Computed values

The point defect O(i) in zinc-blende gallium arsenide [F-43m] was studied in HSE, where its distance from the O atom to its nearest neighbour, As (charge 0) equals 1.76 Å and its distance from the O atom to its nearest neighbour, Ga (charge -2) equals 2.05 Å.